Simulation summary

BN in the cubic F-43m structure with 6.25% of the B atoms replaced by Ge (5.3×10²¹ cm⁻³), periodic neutral impurities, r2SCAN lattice of the undoped host, spin-orbit coupling neglected by TASK on r2SCAN geometries (remark: not checked against measurements) => band velocity renormalization v/v_undoped at the Fermi surface (corrected for Brillouin-zone folding) 1, unfolded spectral weight at the Fermi level 93 %, proportion of the band's wavefunction weight on Ge sites at E = EF 14 %, projection of the pristine host band onto the atom the dopant replaces, at the Fermi surface 4.1 %
reaction Cu(P(CH3)3)(acac)* → Cu(acac)* + P(CH3)3* on Al-terminated θ-CuAl2(001) precovered with 1.6 acac per nm², 1.83 nm² cell, acac: acetylacetonate by rev-vdW-DF2 (remark: the saddle has no imaginary mode on a rigid slab; the surface itself rearranges) => d(Cu–P) at the transition state for the bond being cleaved 3.09 Å, net Bader charge on the adsorbate in the activated complex -3.29 e, ZPE(TS) − ZPE(reactant state) -0.01 eV
aqueous reaction S(O)2(OH)(OOH) + H16Si10 (SMILES [SiH2]1[SiH]2[SiH2][SiH]3[SiH2][SiH]1[SiH2][SiH]([SiH2]2)[SiH2]3) → H2SO4 + H16OSi10 (SMILES O[SiH]1[SiH]2[SiH2][SiH]3[SiH2][SiH]([SiH2]2)[SiH2][SiH]1[SiH2]3), 1 molar in pure water, molecules treated as undissociated, explicit solvent omitted by r2SCAN-D4/SMD//B3LYP-D4 (remark: checked against only a few measurements) => Gibbs free energy change for the reaction at 25 °C -412.0 kJ/mol
dissociation of adsorbed Ni(CH2CHCH2)2 into adsorbed Ni(CH2CHCH2) and CH2CHCH2 on the Ni/Si-terminated NiSi(111) surface bearing 5.2 Cl atoms per nm², lateral cell area: 1.16 nm² by RPBE//rev-vdW-DF2 (remark: the layer rearranges into a higher form than its reference, and a lower one may exist; the search may have missed a lower arrangement of the layer) => ETS − E(gas-phase reactant) 0.62 eV